DFT results

| Formula | Space group | Case | Functional | Calculated minimum direct band gap [eV] |
|---|---|---|---|---|
| Os<sub>2</sub>GaP | No. 4 | with the lattice vectors of Fe<sub>2</sub>GaP | DFT-PBE | 0.368 |
| Ga<sub>3</sub>P<sub>2</sub>As | No. 44 | - | r²SCANh+D4 | 2.425 |